vdW-DF-C09 run on PdGeS4 [No. 10], at 2 GPa finished: lowest ω_opt(Γ) (< 0 if imaginary) = 117.5 cm⁻¹
DFT (PBEsol) run on PdCeP [No. 194] (remark: without LO-TO splitting) finished: highest Γ-point phonon frequency = 319 cm⁻¹
DFT (PBEsol) run on GeSnSSe [Cm] finished: average volume per atom = 22.9 Å³/atom
PBEsol+DMFT run on Sn2Rh [No. 140], +2% biaxial strain in the (001) plane finished: maximum long-time d-shell magnetic moment in the paramagnetic phase = 0.031 μB, largest instantaneous d-shell magnetic moment = 1.166 μB, quasiparticle mass renormalization = 1.065
G0W0+BSE run on Mg6SO3Se2 [No. 1], at 6 GPa finished: n(589 nm) with excitonic effects = 2.139
r2SCAN meta-GGA run on Ni3PtS6 [No. 146] finished: ρ = 6.040 g cm⁻³, average nearest-neighbor distance = 2.298 Å, lattice parameter a = 5.869 Å, lattice parameter c = 15.58 Å, average nearest-neighbor distance at the 4-coordinate S site = 2.330 Å
r2SCAN meta-GGA run on HfTiZr2O8 [No. 44] finished: ΔH_f = -3.66 eV per atom
Stillinger-Weber (force field) run on CdHg3Se2Te2 [No. 25] finished: bulk modulus B_0 = 47 GPa
GAM run on Ga2SrH6 [No. 160] finished: conduction-band effective mass = 0.61 mₑ
DFT (PBEsol) run on Cu3Ru2 [No. 139] finished: average volume per atom = 12.3 Å³/atom
ωB97X run on YFrSe2 [No. 166], +1.6% uniaxial strain along [11-20] finished: calculated band-gap energy = 7.03 eV
rVV10 run on VNb3S10 [No. 6] finished: mean first-shell distance ⟨R⟩ for the S site = 2.386 Å